| Formula | Case | Method | Remark | Result |
|---|---|---|---|---|
| N₂H₄(ads) → NH₂NH(ads) + H(ads) on Ru(0001) at a C₂H₅ precoverage of 5.9 nm⁻² | supercell area of 1.02 nm² | optB88-vdW//rev-vdW-DF2 | the same calculation in rev-vdW-DF2 missed its lab check on clean surfaces' barriers | forward barrier E_a,fwd, referenced to the adsorbed reactant 0.63 eV; E_a,rev (from separately adsorbed products) 1.51 eV; transition-state energy relative to that on the clean surface, both referenced to the gas phase 0.89 eV |
| reaction Cu(hfac)* → Cu* + hfac* on Al/Cu-terminated η2-CuAl(001) (axes b < c < a) | hfac: hexafluoroacetylacetonate | optB88-vdW//rev-vdW-DF2 | the same calculation in rev-vdW-DF2 missed its lab check | forward barrier E_a,fwd, referenced to the adsorbed reactant 0.77 eV |
| CH₃CH(CH₃)CH₃* → CH₃CH(CH₂)CH₃* + H* on the Al-terminated NiAl(100) surface | - | RPBE//rev-vdW-DF2 | the reactant is unbound in this method, so this means little | forward barrier E_a,fwd, referenced to the adsorbed reactant 1.20 eV |
| SiH₃N(CH₃)₂* splitting into N(CH₃)₂* and SiH₃* on the (112) facet of tetragonal WSi₂, Si-terminated, with 12.9 O per nm² preadsorbed | supercell area of 1.24 nm² | optB88-vdW//rev-vdW-DF2 | the same calculation in rev-vdW-DF2 missed its lab check on clean surfaces' barriers; the surface itself rearranges; may include a further rebuilding of the surface | forward barrier E_a,fwd, referenced to the adsorbed reactant 1.77 eV; E_TS relative to the gas-phase reactant 0.14 eV |
| Mo(CO)₂* → Mo(CO)* + CO* on Mo(110) precovered with 11.6 C atoms/nm² | supercell area of 1.12 nm² | r2SCAN+rVV10//rev-vdW-DF2 | the same calculation in rev-vdW-DF2 missed its lab check on clean surfaces' barriers; the surface itself rearranges; the layer rearranges into a lower form than its reference; the layer has a lower arrangement that the search missed; counts from the reactant's rearranged layer; the search may have missed a lower arrangement of the layer; may include a further rebuilding of the surface | forward barrier E_a,fwd, referenced to the adsorbed reactant 1.47 eV; E_a,rev (from separately adsorbed products) 1.06 eV |
| reaction Ti(CH3CH(CH3)O)2* → TiO(CH3CH(CH3)O)* + CH3CHCH3* on N/Ti-terminated TiN(100) | - | r2SCAN+rVV10//rev-vdW-DF2 | the same calculation in rev-vdW-DF2 missed its lab check; the barrier may be too low, as DFT didn't follow the whole path | forward barrier E_a,fwd, referenced to the adsorbed reactant 1.38 eV |
| CH₂CO* → CH₂* + CO* on Ir(100) | - | r2SCAN+rVV10//rev-vdW-DF2 | the same calculation in rev-vdW-DF2 missed its lab check | forward barrier E_a,fwd, referenced to the adsorbed reactant 0.62 eV; E_TS relative to the gas-phase reactant -2.13 eV |
| the reaction SiH3N(CH3)2* → N(CH3)2* + SiH3* on Si-terminated tetragonal MoSi2(112) precovered with 19.4 Mo per nm² | 1.24 nm² cell | RPBE//rev-vdW-DF2 | the surface itself rearranges; the layer rearranges into a lower form than its reference; an adsorbed state may be short-lived; it may split as it lands; the barrier may be too high, as the path starts above the reactants' lowest state; the layer rearranges into a higher form than its reference, and a lower one may exist | forward barrier E_a,fwd, referenced to the adsorbed reactant 1.58 eV |